Simulation summary

Formula	Space group	System	Method	Remark	Result
Sr2SnPbSi	Pm	+2.4% biaxial strain in the (010) plane	DFT-HSE06	-	density of states N(E) averaged over approximately EF ± 0.2 eV 0.360 states/eV per atom; strain-induced change in total energy 10.46 meV per atom; average in-plane stress (tensile positive) 2.044 GPa
Hf₂S (dihafnium sulfide)	P6₃/mmc	-	DFT-r2SCAN	doubtful	density of states N(E) averaged over approximately EF ± 0.2 eV 0.417 states/eV per atom
Fe1 Pd1 Pt2	P4/mmm	-1.5% uniaxial strain along [110]	DFT-r2SCAN	-	density of states N(E) averaged over approximately EF ± 0.2 eV 0.649 states/eV per atom; maximum atom-resolved spin moment 3.565 Bohr magnetons; strain-induced change in total energy 2.637 meV per atom; tension-positive uniaxial stress -4.069 GPa
La3CdAl3Ge2	P-62m	-	HISS+SOC	-	density of states N(E) averaged over approximately EF ± 0.2 eV 0.259 states/eV per atom
Pd3Au	I4/mmm	at 8 GPa	r2SCAN+SOC	-	density of states N(E) averaged over approximately EF ± 0.2 eV 1.382 states/eV per atom; average vF 2.607 10⁵ m/s
Al1 Mg1 Ni2	P4/mmm	-	mBEEF	-	density of states N(E) averaged over approximately EF ± 0.2 eV 0.492 states/eV per atom; average vF 4.983 10⁵ m/s
Ba4PN	P2/m	-	DFT-r2SCAN	-	density of states N(E) averaged over approximately EF ± 0.2 eV 0.514 states/eV per atom; directionally averaged bare plasma frequency 1.786 eV; direction-averaged ρλ 53.74 10⁻¹⁶ Ω m²
Cr3 N2	R3̄m	on the lattice of Mo3N2	r2SCAN+rVV10	-	density of states N(E) averaged over approximately EF ± 0.2 eV 1.008 states/eV per atom
A15 niobium-tin	Pm3̄n	+0.8% uniaxial strain along [001]	DFT (LDA)	-	density of states N(E) averaged over approximately EF ± 0.2 eV 1.422 states/eV per atom
Hf1 Ru1 Y4	P4/mmm	on the lattice of Sc4HfRu	TM	-	density of states N(E) averaged over approximately EF ± 0.2 eV 0.991 states/eV per atom
Mo1 Pt1	Pmma	-	DFT-HSE06	-	density of states N(E) averaged over approximately EF ± 0.2 eV 0.419 states/eV per atom; average vF 5.546 10⁵ m/s
SrMgPdGe2	I-4m2	+4.5% shear strain between [100] and [001]	SCAN	-	density of states N(E) averaged over approximately EF ± 0.2 eV 0.319 states/eV per atom
ordered VW₀.₅Mo₀.₅	Fm3̄m	on the lattice of Ta2WMo	optB86b-vdW	-	density of states N(E) averaged over approximately EF ± 0.2 eV 1.048 states/eV per atom; average vF 4.665 10⁵ m/s
In1 Mg5	P4/mmm	-	DFT-HSE06	-	density of states N(E) averaged over approximately EF ± 0.2 eV 0.344 states/eV per atom; Hill shear modulus 17.83 GPa; VRH Young's modulus 46.22 GPa; elastic constant C11 68.21 GPa; elastic constant C12 10.10 GPa; elastic constant C13 31.28 GPa
Rh1 Ru7	P6̄m2	-	DFT-HSE06	-	density of states N(E) averaged over approximately EF ± 0.2 eV 0.640 states/eV per atom
B4 Ca1 V1	P6/mmm	-	optB88-vdW	-	density of states N(E) averaged over approximately EF ± 0.2 eV 0.409 states/eV per atom
Ag5 Ge1	C2/m	-	DFT-HSE06	-	density of states N(E) averaged over approximately EF ± 0.2 eV 0.250 states/eV per atom
Al1 Sn1 Ta6	Pm3̄	-	DFT-HSE06	-	density of states N(E) averaged over approximately EF ± 0.2 eV 1.108 states/eV per atom
Al3 Bi4 Ga2 P1	R3m	-	WC	-	density of states N(E) averaged over approximately EF ± 0.2 eV 0.057 states/eV per atom
La4 S1 Sc4 Se1	C2/m	on the lattice of La4Al4SeS	DFT-HSE06	-	density of states N(E) averaged over approximately EF ± 0.2 eV 0.717 states/eV per atom
Zr2AgIn	Cmmm	-	DFT-PBEsol	-	density of states N(E) averaged over approximately EF ± 0.2 eV 0.869 states/eV per atom; average vF 4.469 10⁵ m/s; Hill shear modulus 44.26 GPa; VRH Young's modulus 117.2 GPa; directionally averaged bare plasma frequency 5.434 eV; direction-averaged ρλ 8.876 10⁻¹⁶ Ω m²
NbVB8	C2/m	-	revTPSS	-	density of states N(E) averaged over approximately EF ± 0.2 eV 0.312 states/eV per atom
Au1 Ca1 Ga1 La1	F4̄3m	-	MS-PBEl	-	density of states N(E) averaged over approximately EF ± 0.2 eV 0.605 states/eV per atom; average vF 5.054 10⁵ m/s
Y3Ru2Ni	P4/mmm	-1% biaxial strain in the (110) plane	optB88-vdW	doubtful	density of states N(E) averaged over approximately EF ± 0.2 eV 0.427 states/eV per atom
η-Ti₃N₂	-	at 20 GPa	DFT-PBEsol	-	density of states N(E) averaged over approximately EF ± 0.2 eV 0.468 states/eV per atom
MoW3N4	Amm2	-	DFT-PBEsol	-	density of states N(E) averaged over approximately EF ± 0.2 eV 0.503 states/eV per atom; Hill shear modulus 176.5 GPa; VRH Young's modulus 460.8 GPa; VRH Poisson's ratio 0.305; longitudinal acoustic velocity (polycrystalline average) 6.578 km/s; isotropic aggregate VS 3.482 km/s
NiSe₂ (nickel diselenide)	P3̄m1	-	DFT (LDA)	-	density of states N(E) averaged over approximately EF ± 0.2 eV 0.470 states/eV per atom; average vF 5.418 10⁵ m/s
Co1 Ni1 O2 Te2	P4mm	-	LDA+U	-	density of states N(E) averaged over approximately EF ± 0.2 eV 0.711 states/eV per atom; spin polarization near the Fermi level -12.53 %; maximum atom-resolved spin moment 2.202 Bohr magnetons
Au3 B1 Mg1	Amm2	on the lattice of MgRh3B	TM	-	density of states N(E) averaged over approximately EF ± 0.2 eV 0.455 states/eV per atom
In₄Se₃ (tetraindium triselenide)	R3̄m	-	optB86b-vdW	-	density of states N(E) averaged over approximately EF ± 0.2 eV 0.432 states/eV per atom
Ag1 Ga2 Lu3	P4/mmm	-	DFT-PBEsol	-	density of states N(E) averaged over approximately EF ± 0.2 eV 0.665 states/eV per atom; Hill shear modulus 26.74 GPa; VRH Young's modulus 72.01 GPa; elastic constant C11 93.50 GPa; elastic constant C12 63.14 GPa; elastic constant C13 75.78 GPa
YTiInAl	P4mm	on the lattice of YScInAl	r2SCAN+D3(BJ)-ATM	-	density of states N(E) averaged over approximately EF ± 0.2 eV 0.513 states/eV per atom; average vF 3.551 10⁵ m/s; spin polarization near the Fermi level 9.91 %; maximum atom-resolved spin moment 1.205 Bohr magnetons